Calculated properties

compound  system  theory  remark  longitudinal sound velocity v33^D [km s⁻¹]
wurtzite GaN co-doped with Mg (12.5% of cation sites) and W (4.17% of cation sites)  cell and ions relaxed to zero stress, single Ga40Mg6W2N48 SQS cell  r²SCAN  not checked against measurements  7.49
wz-ZnO with Sc and compensating vacancies on 12.5% and 6.25% of the cation lattice sites, respectively  cell and ions relaxed to zero stress, single Zn39Sc6O48 SQS cell  HSE  not checked against measurements  5.82
wurtzite ZnS doped with 16.7% Mg on the cation sites  cell and ions relaxed to zero stress, single Zn40Mg8S48 SQS cell  GGA-PBEsol  not checked against measurements  5.95
wurtzite GaN co-doped with Be (4.17% of cation sites) and Ge (4.17% of cation sites)  cell and ions relaxed to zero stress, single Ga44Be2Ge2N48 SQS cell  GGA-PBEsol  not checked against measurements  8.02
wurtzite ZnO with Na on 16.7% of the cation sites and B on 16.7% of the cation sites  stress-free, one quasi-random Zn32Na8B8O48 cell  HSE  not checked against measurements  5.50
wurtzite ZnO doped with Li on 4.17% of cation sites and charge-compensated by vacancies on 2.08% of the O sites  cell and ions relaxed to zero stress, single Zn46Li2O47 SQS cell  r²SCAN  not checked against measurements  6.28
wurtzite ZnO with Be on 8.33% of the cation sites  (0001) film at +3% biaxial strain, one quasi-random Zn44Be4O48 cell  r2SCAN+rVV10  not checked against measurements  6.15